Simulation summary

We ran r²SCAN on InAl3O6 in Pbca and found that its ΔEf is -2.88 eV atom⁻¹.
We ran r²SCAN on Ru2IrO5 in Pmn21 and found that its maximum on-site magnetic moment is 0.72 μB, its spontaneous magnetization is 0.00 T and its abs((N_↑ − N_↓)/(N_↑ + N_↓)) at EF is 0.00 %.
We ran r2SCAN+rVV10 on K3Ag3As2 in R-3m and found that its ΔEf is -0.42 eV atom⁻¹.
When FeAl2Si2 in C2/m is calculated with r²SCAN, the shear modulus G is 64 GPa and the Young's modulus (Y) is 163 GPa.
When scandium thiophosphate in C2/m is calculated with r2SCAN+rVV10, the compression modulus is 24 GPa.
We ran r²SCAN on TiIrO4 in I-4m2 and found that its maximum on-site magnetic moment is 0.31 μB, its spontaneous magnetization is 0.00 T, its abs((N_↑ − N_↓)/(N_↑ + N_↓)) at EF is 0.00 % and its energy gain of the FM state over the most stable alternative spin configuration is -8 meV per magnetic atom.
We ran GGA-PBEsol on MgHfFe2Si2H2 in P4mm and found that its ΔEf is -0.41 eV atom⁻¹.
When Mo2FeRu2Si in P-6m2 is calculated with r²SCAN, the maximum on-site magnetic moment is 3.00 μB, the spontaneous magnetization is 0.00 T, the abs((N_↑ − N_↓)/(N_↑ + N_↓)) at EF is 0.00 % and the energy gain of the FM state over the most stable alternative spin configuration is -87 meV per magnetic atom.
When MgHfMn2 in Cm is calculated with r²SCAN, the theoretical density is 7.28 g/cm³, the energy relative to the most stable decomposition products is 141 meV/atom, the cohesive energy is 3.64 eV atom⁻¹ and the N(EF) is 0.62 per eV per atom.
When Ag2HgGeTe4 in I-4 is calculated with r2SCAN+D4, the volume per atom is 31.9 Å³/atom.
When Fe2VGa in Fm-3m is calculated with r²SCAN, the magnetic moment is 0.00 μB per atom.
When YIrB in I41md is calculated with r²SCAN, the theoretical density is 9.89 g/cm³, the energy relative to the most stable decomposition products is 89 meV/atom, the cohesive energy is 6.55 eV atom⁻¹ and the N(EF) is 0.58 per eV per atom.
We ran r²SCAN on AuGaSiF6 in P2 and found that its calculated band gap is 0.00 eV.
When Al4GeO8 in Cmm2 is calculated with HSE, the ΔEf is -2.76 eV atom⁻¹.
When MnNi2 in Immm is calculated with r²SCAN, the theoretical density is 8.38 g/cm³, the cohesive energy is 4.31 eV atom⁻¹ and the N(EF) is 0.896 per eV per atom.
When Ni2FeF7 in P-1 is calculated with r2SCAN+U, the maximum on-site magnetic moment is 4.00 μB, the spontaneous magnetization is 0.31 T and the energy gain of the FM state over the most stable alternative spin configuration is -45 meV per magnetic atom.
When ZnNbF6 in P-1 is calculated with r²SCAN, the ΔEf is -2.98 eV atom⁻¹.
When Ca3TbAlTi3O12 in Pc is calculated with HSE (remark: 4f levels left out), the calculated band gap is 4.43 eV.
When Cr2MnP in I-4 (without spin polarization) is calculated with r²SCAN, the theoretical density is 7.13 g/cm³, the cohesive energy is 3.51 eV atom⁻¹ and the N(EF) is 0.961 per eV per atom.
We ran GGA-PBEsol on La12Fe6Sn in Im-3 and found that its magnetic moment is 0.10 μB per atom.
When CuGaSi2 in P3m1 is calculated with r²SCAN, the volume per atom is 17.6 Å³/atom.
When Ru2P2S in P21/c is calculated with r2SCAN+rVV10, the magnetic moment is 0.00 μB per atom.
We ran r²SCAN on a (101)-oriented surface of AgAlI4 in I-4 and found that its surface formation energy is 0.13 J m⁻².
When Sn2GeAs4 in P3m1 is calculated with r2SCAN+rVV10, the theoretical density is 5.53 g/cm³, the energy relative to the most stable decomposition products is 127 meV/atom, the cohesive energy is 3.27 eV atom⁻¹ and the N(EF) is 0.09 per eV per atom.
We ran r²SCAN on Sr6(O2)7 in P21/c (remark: the magnetic order is undecided) and found that its magnetic moment is 0.00 μB per atom.
When Ba3Cd2Sc2P2O5 in I4/mmm is calculated with HSE, the calculated band gap is 2.17 eV.
We ran r2SCAN+rVV10 on AlHTe in I212121 and found that its magnetic moment is 0.00 μB per atom.
When the (201) surface of VMn2Co3B3 in Pmma is calculated with r²SCAN, the surface formation energy is 3.03 J m⁻².
We ran r2SCAN+rVV10 on MgCoS2 in Pna21 and found that its volume per atom is 20.3 Å³/atom.
We ran r²SCAN on a (110)-oriented surface of GdCuCr4S8 in F-43m and found that its surface formation energy is 0.69 J m⁻².
We ran r2SCAN+rVV10 on NiCoTe3 in I41/amd and found that its ΔEf is -0.20 eV atom⁻¹.
We ran r2SCAN+U on CrMoF7 in P-1 and found that its magnetic moment is 0.00 μB per atom.